DFT results

DFT-PBE gives CsRb3Au4 (Pm-3m) a calculated energy gap of 2.15 eV.
DFT-r2SCAN predicts that cubic Mn7CaO12 has a total magnetic moment per atom of 1.35 μB/atom.
DFT-r2SCAN gives CuSi2P3 (Cmc21) (no spin) a formation energy from the elements of -0.27 eV atom⁻¹.
r2SCAN+rVV10 gives CsRbCl2 (P4/mmm) a crystal density of 3.78 g cm⁻³, a signed distance to the hull of all other phases (positive above) of 6 meV per atom and an energy of cohesion of 3.36 eV atom⁻¹.
r2SCAN+rVV10 gives PdCoCl4 (P2/m, monoclinic) a mean atomic volume of 21.8 Å3/atom.
DFT-r2SCAN predicts that LiMn8Ge3 (I-4m2) has a formation energy from the elements of -0.16 eV atom⁻¹.
r2SCAN+U+rVV10 predicts that MoPdAgCl6 (P21212, orthorhombic) has a formation energy from the elements of -0.87 eV atom⁻¹.
DFT-PBE predicts that AlCuLi2 (F-43m, cubic) has a formation energy from the elements of -0.20 eV atom⁻¹.
r2SCAN+U gives Fe2O5As (C2/c, monoclinic) a crystal density of 4.60 g cm⁻³ and a signed distance to the hull of all other phases (positive above) of 29 meV per atom.
DFT-r2SCAN predicts that Ca3P3N7 (Cc, monoclinic) has a total magnetic moment per atom of 0.00 μB/atom.
RPBE predicts that ordered SrZr0.5Ti0.5O3 (I4/m, tetragonal) (compare: mixture) has a V0 (RPBE) of 13.51 Å3/atom and a RPBE formation energy of -3.012 eV atom⁻¹.
DFT-r2SCAN predicts that Fe3Sr3O8 (Pmmm, orthorhombic) has a maximum on-site magnetic moment of 3.36 Bohr magnetons, a μ0M of 0.00 T, an abs(P(EF)) of 0.0 % and a FM stabilisation energy against the most favourable competing order of -60 meV per magnetic atom.
DFT-PBE predicts that RuMn (P63/mmc, hexagonal) has a maximum on-site magnetic moment of 2.48 Bohr magnetons, a μ0M of 0.00 T, an abs(P(EF)) of 0.0 % and a FM stabilisation energy against the most favourable competing order of -133 meV per magnetic atom.
the RPA on formation and cohesion (on PBEsol's orbitals) gives SrLiAs (Pnma, orthorhombic) (remark: from grey As) an ACFDT-RPA formation energy of -1.16 eV atom⁻¹.
HSEsol predicts that Al2RaSe4 (I422, tetragonal) has a total magnetic moment per atom of 0.00 μB/atom.
DFT-PBE gives KClO4 (F-43m, cubic) a formation energy from the elements of -0.58 eV atom⁻¹. Measurements on KClO4 (Pnma) find a formation enthalpy of -432.75 kJ/mol (298 K).